B6O (space group R-3m), F on O's site | HSE | E(+1/0) - E_VBM 2.50 eV | E_CBM - E(+1/0) 0.31 eV | E(0/−1) - E_VBM 2.64 eV | E_CBM - E(0/−1) 0.17 eV